DFT results

Mo3ReS8 (Pm) by LDA → DOS within ~0.4 eV of E_F 0.242 states/eV per atom
trigonal GeBiGa3Te7 (P3m1), biaxial ε_∥ = -0.75%, (0001) plane by r2SCAN+rVV10 → calculated band gap 0.00 eV
trigonal NbMoSe3Te (P3m1) by PBE+D3(BJ) → volume per atom 21.3 A^3/atom
orthorhombic CoPt2Cu (Pmmm) by SCAN (remark: doubtful: it includes the strain energy of another functional's geometry) → E_form -0.22 eV/atom